Calculated properties

r2SCAN+D3(BJ) run on Hf2TiSe3Te3 (P3m1), at 2 GPa finished: relative change in volume ΔV/V0 = -5.579 %
HSE06 run on CsRb2ReO4 (I-4) finished: computed band gap = 3.28 eV
optB88-vdW run on LiMgLaPd2 (F222) finished: computed band gap = 0.00 eV
HSE06 run on Ir2PtZn4 (Cmmm) finished: computed band gap = 0.00 eV
GGA-PBEsol run on AuRhSe2 (R-3m) finished: lowest Γ-point phonon frequency excluding acoustic modes (imaginary reported as negative) = 64.79 cm-1
r2SCAN+rVV10 run on AlPS4 (I-4) finished: computed band gap = 2.65 eV
HSE06 run on CaAg2SiSeS3 (P1) finished: ΔEf = -0.89 eV per atom
GAM run on Cs2KMoBrF5 (I4mm), biaxially strained by -1.5% in the (001) plane finished: total magnetic moment per atom = 0.30 μB per atom
GGA-PBEsol run on SrNbSbO6 (Cm), on the lattice of BaNbSbO6 (remark: without LO-TO splitting) finished: maximum zone-center phonon frequency (no LO-TO splitting) = 807 cm-1
DD-r2SCANH run on Fr2CsH3 (I4/mmm) finished: computed minimum direct band gap = 4.211 eV
HSE06+D3(BJ) run on As4SO3 (P1) (remark: doubtful: it includes the strain energy of another functional's geometry) finished: ΔH_mix relative to AsS (C2/m) and AsO (C2/m) = 29.19 meV per atom
PET-OMAD-S (machine-learned potential) run on NaHTe (C2) finished: mean atomic volume = 29.7 Å³ per atom
GGA-PBEsol run on La6MoS12 (R-3) finished: hole effective mass (harmonic mean over directions) = 1.232 m_e, polycrystalline shear modulus in the Voigt-Reuss-Hill approximation = 23.08 GPa, Hill-averaged Young's modulus = 61.33 GPa, c11 = 98.25 GPa, c12 = 56.37 GPa
HSE06 run on Ti2W2Ru (I4/mmm) finished: N(E) within ~0.2 eV of EF = 0.448 states/eV per atom
GGA-PBEsol run on La2AsTe (R-3m), biaxially strained by +0.5% in the (11-20) plane finished: computed band gap = 0.00 eV
GGA-PBEsol run on LuScGa4S8 (C2/m) finished: Debye characteristic temperature from elastic data = 287.0 K